{"compound": "GaZn₃Ir₂Ca₂", "space_group": "Cm, No. 8", "method": "r2SCAN", "interband ε2 (0.5 eV)": 71, "interband ε2 (0.75 eV)": 45, "interband ε2 (1 eV)": 36, "interband ε2 (1.25 eV)": 28, "interband ε2 (1.5 eV)": 26, "interband ε2 (2 eV)": 22}
{"compound": "GaZnAg₂Sr", "space_group": "Imm2, No. 44", "method": "r2SCAN", "interband ε2 (3 eV)": 4.5, "interband ε2 (5 eV)": 4.1}
{"compound": "ZnAuHf", "space_group": "P6₃/mmc, No. 194", "method": "r2SCAN", "interband ε2 (3 eV)": 12, "interband ε2 (5 eV)": 8.2}
{"compound": "Zn₆Au₆Hf", "space_group": "P6/mmm, No. 191", "method": "r2SCAN", "interband ε2 (3 eV)": 16, "interband ε2 (5 eV)": 5.7}
{"compound": "CaSrF₅", "space_group": "P4/mmm, No. 123", "method": "r2SCAN", "interband ε2 (0.5 eV)": 12, "interband ε2 (0.75 eV)": 6.0, "interband ε2 (1 eV)": 4.6, "interband ε2 (1.25 eV)": 3.2, "interband ε2 (1.5 eV)": 3.0, "interband ε2 (2 eV)": 1.2}
{"compound": "zirconium monoarsenide (ZrAs)", "space_group": "R3m, No. 160", "method": "r2SCAN", "interband ε2 (0.5 eV)": 31, "interband ε2 (0.75 eV)": 50, "interband ε2 (1 eV)": 40, "interband ε2 (1.25 eV)": 30, "interband ε2 (1.5 eV)": 25, "interband ε2 (2 eV)": 16}
{"compound": "Ag₃Mg₂Y", "space_group": "P4/mmm, No. 123", "method": "r2SCAN", "interband ε2 (3 eV)": 6.0, "interband ε2 (5 eV)": 3.3}
{"compound": "TmMgIn", "space_group": "P-62m", "method": "r2SCAN", "interband ε2 (0.5 eV)": 23, "interband ε2 (0.75 eV)": 28, "interband ε2 (1 eV)": 40, "interband ε2 (1.25 eV)": 39, "interband ε2 (1.5 eV)": 43, "interband ε2 (2 eV)": 27}
{"compound": "Al₂NbTa₂", "space_group": "P4/mbm, No. 127", "method": "r2SCAN", "interband ε2 (3 eV)": 16, "interband ε2 (5 eV)": 10}
{"compound": "ZnRuNiZr", "space_group": "Pmmm, No. 47", "method": "r2SCAN", "interband ε2 (0.5 eV)": 48, "interband ε2 (0.75 eV)": 38, "interband ε2 (1 eV)": 33, "interband ε2 (1.25 eV)": 33, "interband ε2 (1.5 eV)": 31, "interband ε2 (2 eV)": 37}
{"compound": "Pd₃Mg₂P₂", "space_group": "C2/m, No. 12", "method": "r2SCAN", "interband ε2 (3 eV)": 9.7, "interband ε2 (5 eV)": 7.1}
{"compound": "ErNb6Sn5", "space_group": "R-3m", "method": "r2SCAN", "interband ε2 (3 eV)": 17, "interband ε2 (5 eV)": 13}
{"compound": "Bi₄MgBa₂Li₃", "space_group": "P4̄m2, No. 115", "method": "r2SCAN+rVV10", "interband ε2 (0.5 eV)": 0.12, "interband ε2 (0.75 eV)": 0.12, "interband ε2 (1 eV)": 0.60, "interband ε2 (1.25 eV)": 0.99, "interband ε2 (1.5 eV)": 1.9, "interband ε2 (2 eV)": 3.5}
{"compound": "Sn₇Pt₂Sr₃", "space_group": "Cmmm, No. 65", "method": "r2SCAN", "interband ε2 (0.5 eV)": 63, "interband ε2 (0.75 eV)": 36, "interband ε2 (1 eV)": 28, "interband ε2 (1.25 eV)": 28, "interband ε2 (1.5 eV)": 25, "interband ε2 (2 eV)": 16}
{"compound": "RhTb₂Si₃", "space_group": "P6₃/mmc, No. 194", "method": "r2SCAN", "interband ε2 (0.5 eV)": 32, "interband ε2 (0.75 eV)": 36, "interband ε2 (1 eV)": 21, "interband ε2 (1.25 eV)": 17, "interband ε2 (1.5 eV)": 20, "interband ε2 (2 eV)": 21}
{"compound": "Ca2Ni4PtGe3", "space_group": "P-4m2", "method": "r2SCAN", "interband ε2 (3 eV)": 8.4, "interband ε2 (5 eV)": 7.0}
{"compound": "Ag₄BaGe", "space_group": "Cmcm, No. 63", "method": "r2SCAN", "interband ε2 (0.5 eV)": 55, "interband ε2 (0.75 eV)": 59, "interband ε2 (1 eV)": 39, "interband ε2 (1.25 eV)": 31, "interband ε2 (1.5 eV)": 22, "interband ε2 (2 eV)": 15}
{"compound": "InY₃N₂", "space_group": "P6₃/mmc, No. 194", "method": "r2SCAN", "interband ε2 (3 eV)": 5.9, "interband ε2 (5 eV)": 7.3}
{"compound": "alpha-pentatantalum trisilicide", "space_group": "I4/mcm, No. 140", "method": "r2SCAN", "interband ε2 (0.5 eV)": 67, "interband ε2 (0.75 eV)": 46, "interband ε2 (1 eV)": 35, "interband ε2 (1.25 eV)": 32, "interband ε2 (1.5 eV)": 25, "interband ε2 (2 eV)": 20}
{"compound": "IrNi₄Zr", "space_group": "F4̄3m, No. 216", "method": "r2SCAN", "interband ε2 (0.5 eV)": 106, "interband ε2 (0.75 eV)": 106, "interband ε2 (1 eV)": 59, "interband ε2 (1.25 eV)": 42, "interband ε2 (1.5 eV)": 33, "interband ε2 (2 eV)": 24}
{"compound": "Al₆Ga₂Sr", "space_group": "P4/mmm, No. 123", "method": "r2SCAN", "interband ε2 (0.5 eV)": 59, "interband ε2 (0.75 eV)": 47, "interband ε2 (1 eV)": 50, "interband ε2 (1.25 eV)": 54, "interband ε2 (1.5 eV)": 47, "interband ε2 (2 eV)": 42}
{"compound": "AlPt₃Ca₂Si₄", "space_group": "P4̄m2, No. 115", "method": "r2SCAN", "interband ε2 (3 eV)": 9.2, "interband ε2 (5 eV)": 7.5}
{"compound": "AlIn₅Zr₆", "space_group": "Immm, No. 71", "method": "r2SCAN", "interband ε2 (0.5 eV)": 38, "interband ε2 (0.75 eV)": 23, "interband ε2 (1 eV)": 18, "interband ε2 (1.25 eV)": 21, "interband ε2 (1.5 eV)": 20, "interband ε2 (2 eV)": 16}
{"compound": "Ga₆Mg₅Sc", "space_group": "Immm, No. 71", "method": "r2SCAN", "interband ε2 (3 eV)": 14, "interband ε2 (5 eV)": 4.0}